crystal & symmetry & system & theory & remark & resistivity at 300 K [μΩ cm] & measured \\
\hline
Ta₃B₂ & P4/mbm & - & r2SCAN & - & 9.2 & - \\
Ti₄InN₂S & P6̄m2 & - & PBEsol & - & 26.7 & - \\
W₂AlC & P6₃/mmc & - & PBEsol & - & 30.4 & - \\
MgRuRhSi & F-43m & - & r2SCAN & - & 3.4 & - \\
Be & P6₃/mmc & - & r2SCAN & - & 3.3 & resistivity = 4 μΩ cm (298 K, conductivity) \\
Ti₂ZnAl₃ & P6₃/mmc & - & PBEsol & - & 41.3 & - \\
Ta2V3Mo & R-3m & - & r2SCAN & - & 14.4 & - \\
TiTaAlC & P3̄m1 & - & r2SCAN & - & 17.9 & - \\
LaAg₃Al₂ & Cmmm & - & PBEsol & - & 17.4 & - \\
LaYSeTe & R3m & - & r2SCAN & - & 49.0 & - \\
Co₂Zn₂Si & P3̄m1 & - & PBEsol & - & 14.8 & - \\
VWGe₂Si₂ & P4mm & - & PBEsol & - & 18.2 & - \\
Zr₂N & P4₂/mnm & - & PBEsol & - & 22.6 & - \\
TaHf₂MoCo₂ & Fmm2 & - & r2SCAN & - & 136.1 & - \\
CaF2-type NiSi₂ & - & - & r2SCAN & - & 11.5 & resistivity = 50 μΩ cm (approximate value, silicide formed at 750 C) \\
Rh3Al5 & P4mm & - & PBEsol & - & 13.0 & - \\
Mo₃B₂ & P4/mbm & - & r2SCAN & - & 21.4 & - \\
AgAl7 & Cmmm & - & r2SCAN & - & 5.8 & - \\
TaNbCN & P6₃mc & - & r2SCAN & - & 23.2 & - \\
Hf2InN & P63/mmc & - & r2SCAN & - & 23.9 & - \\
ZrZnCu & P6̄m2 & in the ZrAuCu lattice & PBEsol & doubtful & 48.2 & - \\
Ag₂SbTe & P6̄m2 & - & r2SCAN & - & 29.1 & - \\
ScZrMo4 & F-43m & - & r2SCAN & - & 20.3 & - \\
YAuCuSi2 & I-4m2 & - & r2SCAN & - & 12.7 & - \\